Calculated properties

ZnMo₂O₄ (Fd3̄m), (100) face, Zn-terminated, with Mo₂O₄ beneath, from the bulk band edges
functional: r2SCAN+U
ionization potential (IP): 5.06 eV